α-cristobalite SiO2(101) with 4.9 single silanols per nm², band of the O-H stretch of OH bonded to Hf and Zr (one mode per cell) at the reacting site after the step Hf-O-H* + ZrCl4 → Hf-O-ZrCl3* + HCl (earlier: HfCl4 binds at O-H and loses Cl as HCl, then H2O replaces the grafted group's Cl with OH, releasing HCl (three times)), 1.6 nm² cell; rev-vdW-DF2 (remark: such values missed their lab check in r2SCAN+rVV10; the product may have lower forms); harm. freq. 3669 cm⁻¹
otherwise hydrogen-terminated Si(110) surface, band of the scissor of SiH2 bonded to Cl and Ge (one mode per cell) at the reacting site after the step SiH2Cl2(g) → SiH2Cl* + Cl* (at two bonded surface atoms (bare Ge and bare Ge)), 1.3 nm² cell; r²SCAN+rVV10 (remark: the product may have lower forms); harm. freq. 928 cm⁻¹; ν̃_harm with H replaced by ²H 670 cm⁻¹